DFT results

r²SCAN gives orthorhombic Ba₄InSn₃ (space group Pmm2) an interband part of Im ε(ω) at a photon energy of 3 eV of 12 and an interband part of Im ε(ω) at a photon energy of 5 eV of 5.2.